Calculated properties

r²SCAN run on Gd2O2(CN2) (gadolinium dioxymonocyanamide) [P-3m1] finished: formation energy = -2.32 eV/atom
r²SCAN run on Zr2Ti3Ga4 [P2_1/c] finished: maximum local spin magnetic moment μ_spin within a sphere = 0.93 Bohr magnetons, energy difference E_non-AM − E_AM between the most stable non-altermagnetic and altermagnetic orders = -71 meV per magnetic atom
r²SCAN run on YCr2Si2 [I4/mmm] finished: density of states at the Fermi energy = 0.43 per eV per atom
r²SCAN run on Ba2IrPdGe [P4/nmm] finished: volume-normalized absorption cross section of a small nanosphere in water (400–700 nm) = 17 μm²/μm³, volume-normalized absorption cross section of a small nanosphere in water (700–1350 nm) = 7.2 μm²/μm³
r²SCAN run on K2(N3)I [P4/mbm] finished: m_e* in the ab plane = 0.59 m0, m_e* along c = 1.9 m0
r²SCAN run on Na3Eu(PO4)2 [C2/m] finished: V_zz at the P nucleus = 0.87 ×10²¹ V/m², P quadrupolar asymmetry parameter η_Q = 0.95
r²SCAN+rVV10 run on InS [P-6m2] finished: energy separation between the two highest valence bands = 1.00 eV
r²SCAN run on Y2FeAl4Ge2 [I4/mmm] finished: absolute value of the nuclear quadrupole coupling constant of aluminum = 13.9 MHz, highest ν_NQR(Al) = 3.71 MHz, V_zz at the Ge nucleus = 2.74 ×10²¹ V/m², Ge quadrupolar asymmetry parameter η_Q = 0.02, absolute value of the nuclear quadrupole coupling constant of germanium = 13.0 MHz, highest ν_NQR(Ge) = 2.17 MHz
r²SCAN+U+rVV10 run on KMnTiCl6 [C2/c] finished: ⟨q_Bader⟩(K) = 0.88 e, ⟨q_Bader⟩(Mn) = 1.46 e, ⟨q_Bader⟩(Ti) = 1.94 e, ⟨q_Bader⟩(Cl) = -0.71 e
r²SCAN+rVV10 run on Fr2SnBi2 [Ibam] finished: formation energy = -0.40 eV/atom
r²SCAN+U run on KSrCrF6 [P-31c] finished: fully spin-polarised energy range at the top of the valence band = 2.30 eV, E_CBM(opposite spin) − E_CBM = 0.85 eV
r²SCAN run on Hf4InC2S [P-6m2] finished: Im ε_inter at ħω = 3 eV = 11, Im ε_inter at ħω = 5 eV = 8.8
r²SCAN+U run on Mg14FeCrO16 [Pmmm] finished: effective electron mass in the b direction = 15 m0, m_e* along a = 38 m0
r²SCAN run on MgZrInAl [Pmmm] finished: CIELAB lightness = 78, CIELAB a* = 0.00, b* value = 2, C* value in CIELAB color space = 2
r²SCAN run on Sc5Ge3 [P63/mcm] finished: plasma frequency = 1.69 eV, Fermi velocity v_F (rms) = 1.98 ×10⁵ m/s, bulk resistivity × electron mean free path = 35.9 ×10⁻¹⁶ Ω m², lowest plasma frequency ω_p = 1.67 eV, highest plasma frequency ω_p in any direction = 1.73 eV, ρ × λ (best axis) = 29.8 ×10⁻¹⁶ Ω m²
r²SCAN run on Ag8GeS6 [Pna2_1] finished: calculated bandgap = 0.95 eV; vs lab value: band gap 1.39 eV (single crystal, photocurrent quantum yield spectra)